Rh2 Y1 Zn3 [P6/mmm], neutral Zn vacancy, 36-atom host supercell, chemical potentials taken from the elemental phases
functional: HSE06
remark: doubtful: it includes the strain energy of another functional's geometry
formation energy: 1.91 eV

Mg1 O3 Sn2 [Pmmn], neutral native Mg interstitial, 24-atom host supercell, chemical potentials taken from the elemental phases
functional: HSE06+D3(BJ)
remark: doubtful: it includes the strain energy of another functional's geometry
formation energy: -0.70 eV

Bi2 Pb1 Po4 [R-3m], neutral Pb-on-Bi antisite defect, 28-atom host supercell, chemical potentials taken from the elemental phases
functional: LDA
formation energy: 0.01 eV

Ba3 Hf2 Mn1 O9 [P-3m1], neutral H interstitial, 30-atom host supercell, chemical potentials taken from the elemental phases
functional: BLYP
remark: doubtful: it includes the strain energy of another functional's geometry
formation energy: 1.25 eV

Rh4 Y3 Zr1 [P4/mmm], neutral Y vacancy (14-fold site), 32-atom host supercell, chemical potentials taken from the elemental phases
functional: PBEsol
formation energy: 3.23 eV

Cr1 O4 Sc1 Zn1 [Imma], neutral Zn-on-Sc antisite defect, 28-atom host supercell, chemical potentials taken from the elemental phases
functional: r2SCAN+rVV10
formation energy: 6.45 eV

C4 O3 Zr8 [C2/m], neutral O vacancy (site 1 of 2), 30-atom host supercell, chemical potentials taken from the elemental phases
functional: LDA
remark: doubtful: it includes the strain energy of another functional's geometry
formation energy: 5.61 eV

Hg1 In4 Te3 [P2/c], neutral In vacancy (next to 2 Hg and 4 Te), 32-atom host supercell, chemical potentials taken from the elemental phases
functional: LDA
remark: doubtful: it includes the strain energy of another functional's geometry
formation energy: 0.80 eV

SrAu4ZnIn [I-4m2], neutral Au-on-In antisite, 28-atom cell, from the pure elements
functional: r2SCAN+D4
formation energy: 0.25 eV

In1 N8 Sc5 Y2 [R3m], neutral N vacancy (site 6 of 8), 48-atom host supercell, chemical potentials taken from the elemental phases
functional: r2SCAN+rVV10
remark: doubtful: it includes the strain energy of another functional's geometry
formation energy: 2.43 eV

double perovskite LiLa<sub>2</sub>ReO<sub>6</sub>, neutral Re vacancy, 40-atom host supercell, chemical potentials taken from the elemental phases
functional: PBEsol
formation energy: 1.46 eV

ceria (CeO2) [Fm-3m], neutral O interstitial, 48-atom cell, O-rich
functional: PBEsol
formation energy: 1.56 eV

Al1 As4 Ga6 Sb3 [Cm], neutral Ga-on-As antisite defect (site 1 of 4), 42-atom host supercell, chemical potentials taken from the elemental phases
functional: HSE06
remark: doubtful: it includes the strain energy of another functional's geometry
formation energy: 2.33 eV

ZrNbSb [Pnma], neutral Zr vacancy, 24-atom cell, from the pure elements
functional: SOGGA11
remark: doubtful: it includes the strain energy of another functional's geometry
formation energy: 2.18 eV

Ca1 Pd1 Zn11 [P-1], neutral Zn vacancy (site 6 of 7), 26-atom host supercell, chemical potentials taken from the elemental phases
functional: HSE06
remark: doubtful: it includes the strain energy of another functional's geometry
formation energy: 0.81 eV

Al1 C2 Ta2 Zr3 [P3m1], neutral Zr vacancy (site 3 of 3), 32-atom host supercell, chemical potentials taken from the elemental phases
functional: PET-OMat-S (machine-learned potential)
formation energy: 4.26 eV

Ba4 Ni1 O6 [R-3c], neutral Ba vacancy (6-fold site), 44-atom host supercell, chemical potentials taken from the elemental phases
functional: r²SCAN
formation energy: 6.82 eV

C2 In1 S1 Zr4 [P-6m2], neutral S-on-C antisite defect, 32-atom host supercell, chemical potentials taken from the elemental phases
functional: SevenNet-l3i5 (machine-learned potential)
formation energy: -0.85 eV

Zr4NbZn5 [P4/mmm], neutral Zn vacancy (site 2 of 3), 40-atom cell, from the pure elements
functional: HSE06
remark: doubtful: it includes the strain energy of another functional's geometry
formation energy: 1.52 eV

GaAlBN3 [Cmc21], neutral N interstitial, 24-atom cell, from the pure elements
functional: LDA
remark: doubtful: it includes the strain energy of another functional's geometry
formation energy: 1.92 eV

In3 Pd12 Sb1 [P4/mmm], neutral H interstitial, 32-atom host supercell, chemical potentials taken from the elemental phases
functional: rev-vdW-DF2
remark: doubtful: it includes the strain energy of another functional's geometry
formation energy: -0.19 eV

Sb1 Sc5 Te4 [I4/m], neutral Te vacancy, 30-atom host supercell, chemical potentials taken from the elemental phases
functional: HSE06
remark: doubtful: it includes the strain energy of another functional's geometry
formation energy: 2.49 eV

Al2 Y3 [P4/mbm], neutral Al-on-Y antisite defect (6-fold site), Y-rich environment, 30 atoms per supercell
functional: BEEF-vdW
remark: doubtful: it includes the strain energy of another functional's geometry
formation energy: 2.21 eV

Hf1 Mg1 Sc2 [P4/mmm], neutral Hf-on-Mg antisite defect, 48-atom host supercell, chemical potentials taken from the elemental phases
functional: PET-MAD-S 1.6 (machine-learned potential)
formation energy: 0.96 eV

Mo1 Ta3 W3 [R3m], neutral Mo vacancy, 28-atom host supercell, chemical potentials taken from the elemental phases
functional: HSE06
remark: doubtful: it includes the strain energy of another functional's geometry
formation energy: 5.42 eV

C1 Cr2 Hf4 N5 [P-3m1], neutral native C interstitial, 48-atom host supercell, chemical potentials taken from the elemental phases
functional: PET-OMat-S (machine-learned potential)
formation energy: 2.36 eV

Al1 Ni6 Te2 [Cm], neutral native Al interstitial, 36-atom host supercell, chemical potentials taken from the elemental phases
functional: PET-MAD-S 1.6 (machine-learned potential)
remark: doubtful: a label or description may not fit the structure that was computed
formation energy: 0.29 eV

Ca2 Cu1 Ge3 Zn4 [P-4m2], neutral Ge vacancy (4-fold site), 30-atom host supercell, chemical potentials taken from the elemental phases
functional: HSE06
remark: doubtful: it includes the strain energy of another functional's geometry
formation energy: 1.28 eV

HfFe6Ga6 [Immm], neutral Fe vacancy (site 2 of 2), 26-atom cell, from the pure elements
functional: r²SCAN
formation energy: 1.77 eV

Pd12 Sc3 Sn1 [P4/mmm], neutral Pd vacancy (site 5 of 5), 32-atom host supercell, chemical potentials taken from the elemental phases
functional: PET-OMAD-S (machine-learned potential)
formation energy: 1.52 eV

Ta2NbWS8 [P-6m2], neutral Nb-on-Ta antisite, 36-atom cell, from the pure elements
functional: HSE06+D3(BJ)
remark: doubtful: it includes the strain energy of another functional's geometry
formation energy: 0.06 eV

Hf1 O10 V2 W1 [P4], neutral O vacancy (next to 1 V), 28-atom host supercell, chemical potentials taken from the elemental phases
functional: PBEsol
formation energy: 3.76 eV